Computed values

Within r2SCAN on r2SCAN+rVV10 geometries, a slab model of the orthorhombic Pca21 HfO2 (011) surface (free-standing, 8 cation layers) (polar along c, F⁻ addition (positive face) paired with O-to-F exchange (negative face), 2 of each per cell, in-plane area 37 Å²) (remark: not checked against measurements; includes the effect of the field from its faces' net charge; the bare film is only metastable; it may have no barrier to the lower form; only metastable) is found to have a formation energy per surface charge pair from the bare film and HF, with H2O as byproduct (negative values are favorable) of -2.585 eV.

an added Y atom in a-HfO2 (EF at midgap) was studied in HSE06 on r2SCAN geometries (remark: not checked against measurements; a learned potential made the glass), where its stable charge state q equals 3 e.

The band of the O-H stretch of weakly hydrogen-bonded OH bonded to Si (one mode per cell) at the reacting site after the step O-HfCl3* + MeNH2 → O-HfCl2(NHMe)* + HCl (earlier: HfCl4 binds at O-H and loses Cl as HCl) on SiO2(101) (α-cristobalite, 4.9 single silanols/nm²) (supercell cross-section 1.6 nm²) was studied in r2SCAN+rVV10 (remark: not checked against measurements; the product may have lower forms), where its surface-normal component of the infrared intensity per cell equals 77 km/mol.

Within TASK, an C atom in an interstitial position near the boundary between nitrided SiO2 and 4H-SiC polar faces (1.8 Å into the amorphous SiO2 from interface 1, the Si face, (0001), of 4H-SiC against nitrided SiO2, bonded to 1 C + 1 H at charge +2, bonded to 1 C + 2 Si at charge -2) (remark: one site in one model; its rebonding leaves an atom further out short of a bond; the defect moves or rebonds away from this site; not converged with the cell's size; the same calculation in HSE06 missed its lab check) is found to have a spacing of the (q/q−1) and (q+1/q) charge transition levels, U_eff = ε(q/q−1) − ε(q+1/q), at q = +1 of -0.34 eV.

MoOCl4* + B* → MoOCl3* + BCl* over Mo(321) at an B precoverage of 16.2 per nm² (cell cross-section 1.11 nm^2) was studied in rev-vdW-DF2 (remark: this method missed its lab check on clean surfaces' barriers; the surface itself rearranges; the search may have missed a lower arrangement of the layer; the clean surface's value is doubtful), where its ETS(covered) − ETS(clean), both relative to the gas phase equals 3.00 eV.

an added Ag atom in a-Zn2SiO4 (net charge +1, mean of per-cell minimum-energy sites) was studied in r²SCAN (remark: a learned potential made the glass), where its Bader charge on the Ag atom equals 0.68 e and its total magnetisation equals 0.0 μB.

Within r²SCAN, a free-standing (0001) nanofilm (thickness 2 nm) of Cu2Al3 in P-3m1 (20-atomic-layer slab, both surfaces Al-terminated, unrelaxed spacing of 0.95 Å to the subsurface Cu layer, T = 300 K, transport along [11-20]) (remark: not checked against measurements; magnetic here, unlike the bulk, perhaps spuriously; another spin state competes) is found to have a G_ball/W of 15.1 G₀/nm, a ballistic Landauer conductance per cross-sectional area G/A of 0.587 ×10¹⁵ S/m², a ratio of ballistic conductance per cross-sectional area to that of the bulk of 1.07, a ratio of electrical conductivity to that of the bulk for a common constant relaxation time of 0.903 and a majority-spin fraction of the ballistic conductance of 54 %.

the homogeneous gas reaction OsO4 + N2H4 → OsO3(NH2NH)(OH) (addition route) was studied in transition-state theory with Eckart tunneling on PBE0-D3(BJ)//ωB97X-D3(BJ) (remark: not checked against measurements; part of the path wasn't followed, so the barrier may be higher; may be far slower at low pressure), where its log10(k∞/cm³ molecule⁻¹ s⁻¹) at 100 °C equals -25.7, its log10(k∞/cm³ molecule⁻¹ s⁻¹) at 200 °C equals -23.2, its log10(k∞/cm³ molecule⁻¹ s⁻¹) at 300 °C equals -21.5 and its log10(k∞/cm³ molecule⁻¹ s⁻¹) at 400 °C equals -20.3.

Within r2SCAN+rVV10, the etch step (*Ge)2(*SiH)Ge(OH) + H2O(g) + H2O(g) → (*Ge)(*SiH)Ge(OH)2 + *GeH + H2O(g) (H2O breaking the Ge-Ge back bond, with a second H2O as the proton's relay) on H-terminated Si0.5Ge0.5(100)-(2×1) with one H per dimer atom (supercell cross-section 1.22 nm²) (remark: not checked against measurements; one random arrangement of the alloy) is found to have a total adsorption energy of the two co-adsorbed reactants (negative for exothermic adsorption) of -1.03 eV, a relative energy of the separated products (separated reactants = 0) of 0.34 eV, an energy of reaction from infinitely separated reactants to surface-bound products prior to desorption of -0.17 eV and a desorption energy E_des of the volatile product of 0.51 eV.

Ca incorporated on the Ga sublattice (Ca_{Ga}) in gallium antimonide was studied in DD-RSH-CAM, where its shortest Ca–Sb separation, defect charge -1 equals 2.93 angstrom and its calcium displacement from the lattice site in the -1 charge state equals 2.25 angstrom.

A Ga atom (with a share of the trapped electrons; neighbours O at 1.91, 1.96 and 2.05 Å; nearest metal Zn at 2.49 Å; 1.65 Å from the defect) at an O vacancy holding one H (charge -1; as H on metal; the missing O was bonded to 1 Ga and 2 Zn; nearest metals Zn at 1.6 Å, Ga at 1.6 Å, Zn at 2.6 Å, Zn at 2.7 Å and Zn at 3.4 Å) in amorphous In-Ga-Zn oxide (In:Ga:Zn = 2:1:1) was studied in r²SCAN (remark: a learned potential made the glass; it may ionize in a larger cell; metals trap two of the electrons, and in HSE06 such forms are almost never as stable as charge +1), where its increase in s-electron count within the atomic sphere relative to the same atom without the defect equals 0.17.

Ti on Hf's site next to interstitial H in HfZrO4 in Pc (polar orthorhombic phase, Hf and Zr in alternate (001) planes, charge -3, C1 symmetry, local vibrational mode: the highest of 3) was studied in r²SCAN, where its kinetic energy distribution (KED) fraction for the H atom in the defect equals 0.98.

Within r²SCAN, Co2PdTa4Se12 in C2/m (r²SCAN meta-GGA geometry, axes labelled c, a, b from longest to shortest) (remark: without dispersion, so weakly bound layers or chains may lie too far apart; its Fermi surface is small, so slight doping could change this greatly) is found to have a product of bulk resistivity and electron mean free path ρ0λ (constant λ, conductivity averaged over directions) of 170 ×10⁻¹⁶ Ω m².

Hf incorporated on the Ga sublattice (Hf_{Ga}) in gallium phosphide (total spin moment of 1 μB in the 0 charge state and 2 μB in the -1 charge state) was studied in HISS (remark: such values missed their lab check), where its photoluminescence linewidth at 0 K for recombination of a valence-band hole with the defect in charge state -1 equals 0.11 eV.

Within RPBE//rev-vdW-DF2, I transfer to the surface (SiH2I2* → SiH2I* + I*) on the Si-terminated Mo3Si(110) slab with a preadsorbed F layer of 14.8 atoms nm⁻² (cell cross-section 1.35 nm^2) (remark: the layer has a lower arrangement that the search missed; the surface itself rearranges; counts from the reactant's rearranged layer; the top may be too high, as its layer is in a higher form than the reactant's; may include a further rebuilding of the surface; only an estimate, as no saddle converged) is found to have a transition-state energy referenced to the vapour-phase reactant of 4.04 eV.

a 4-atom Mn cluster on bare WC(0001), ending in W (lowest form found, unreacted with the surface) was studied in r2SCAN+rVV10 (remark: this method missed its lab check), where its −E_form per atom of the adsorbed cluster, relative to isolated adatoms (positive = stable) equals 0.28 eV, its energy to remove one atom from the cluster as an isolated adatom equals 0.28 eV, its cluster binding energy per atom with respect to atoms in vacuum (> 0 if bound) equals 3.34 eV and its energy required to break up into separate 2- and 2-atom clusters on the surface equals 0.80 eV.

Ni incorporated on the La sublattice (Ni_{La}) in hexagonal lanthana in P-3m1 (charge -1, spin 1, about C3v symmetry, nucleus: Ni with 4 O at 2.00 to 2.03 Å, part of the defect and with the most spin) was studied in r2SCAN on HSE06 geometries (remark: not checked against measurements), where its nickel-61 quadrupolar coupling constant CQ equals 16.1 MHz.

an extra Ir atom in amorphous In2O3 (charge -1, mean over cells) was studied in HSE06 on r2SCAN geometries (remark: not checked against measurements; a learned potential made the glass; charge or spin leaves the guest in some cells; an electronic state is unsure; a lower path may be missing), where its energy barrier to migrate 10 Å from the most stable site equals 3.14 eV.

Within r²SCAN, a Ga atom (bonded to 5 O; 3.69 Å from the defect) at an O vacancy (charge 0; the missing O was bonded to 2 In and 1 Ga; nearest metals Ga at 1.6 Å, In at 1.7 Å, In at 2.7 Å, In at 2.9 Å and Ga at 3.4 Å) in a-In-Ga-O (cation ratio In:Ga = 1:2) (remark: not checked against measurements; a learned potential made the glass; with the core hole its sign may differ) is found to have a ΔEB(Ga 1s, initial state) with respect to the pristine-film Ga average of 0.34 eV and a Ga 1s BE shift (initial state only, same atom, defective minus pristine) of 0.23 eV.

The reaction NH3(g) + CH3* → NH2* + CH4(g) (exchange with a surface group; the molecule's H atom bonds to the surface group's C atom, and the rest of the molecule stays on the surface) at a surface Sc atom next to N on otherwise bare GaN(10-10) (neighbouring N atom carrying H, lateral cell area 1.32 nm²) was studied in r2SCAN+rVV10, where its ΔE_ZPE of the intrinsic activation barrier (adsorbed state → TS) equals -0.11 eV, its ΔZPE of the transition state relative to the separated reactants equals 0.03 eV, its ZPE shift of the initial-state adsorption energy (before reaction) equals 0.14 eV and its zero-point correction to ΔE_rxn, from the separated reactants to the separated products equals 0.10 eV.

Zn on In's site next to Zr on In's site in bixbyite In2O3 in Ia-3 (charge +1, spin 1/2, on the In site with 6 O at a mean 2.19 Å and the In site with 6 O at a mean 2.19 Å, about C1 symmetry, nucleus: O with 4 In at 2.15 to 2.27 Å, 2.66 Å from the atom with the most spin) was studied in HSE06, where its principal component of A(¹⁷O) with the smallest absolute value equals 1.80 MHz, its intermediate-magnitude principal value of the ¹⁷O hyperfine tensor equals 2.16 MHz, its ¹⁷O principal hyperfine coupling constant (largest in magnitude) equals -41.5 MHz and its core-polarisation term of the isotropic ¹⁷O HFCC equals 12.4 MHz.

Within a collision-limit estimate on PBE0-D3(BJ), the gas-phase reaction Rh(Me-amd)(CO)2 → Rh(Me-amd)(CO) + CO (Me-amd: N,N'-dimethylacetamidinato) (remark: not checked against measurements) is found to have an upper-bound log10 k(p→∞) at 300 °C, with k in s⁻¹ of -2.1 and an upper-bound log10 k(p→∞) at 400 °C, with k in s⁻¹ of 0.9.

Within RPBE on r2SCAN geometries, W interstitial migration in rhodium silicide in Pnma (short axis b, intermediate axis a, long axis c) (remark: not checked against measurements) is found to have an activation energy for migration in the [010] direction of 0.93 eV, a migration barrier within the (100) plane of 1.26 eV, a migration barrier in all three dimensions of 1.32 eV, a formation energy of the highest transition state for W migration, referenced to bulk W of 5.28 eV, a true interstitial energy above the ground-state configuration on a host lattice site of 0.41 eV and an Em for the direct interstitial mechanism, solute never residing on a host site of 0.52 eV.

Within LAK with a full core hole on r2SCAN geometries, an O atom (neighbours Ga at 2.03 Å (which has 6 O), In at 2.06 Å (6 O), In at 2.14 Å (6 O), In at 2.65 Å (6 O)) in a-In-Ga-O (cation ratio In:Ga = 2:1) (non-defective cell, melt-quench realization 3, spectrum broadened by 1 eV, photon energies calibrated using the experimental ZnO peak) (remark: such values missed their lab check; a learned potential made the glass) is found to have a leading-edge position of the O K-edge XAS at σ_abs = 0.25 Mb of 531.46 eV, an intensity-weighted mean energy of the O K-edge absorption (528–548 eV) of 538.27 eV, a 1st peak energy in O K-XANES (of 3 peaks) of 533.2 eV, an absorption peak position E_peak at the O K edge (peak 2 of 3) of 535.4 eV and an oxygen K-edge NEXAFS peak position (3rd peak out of 3) of 537.5 eV.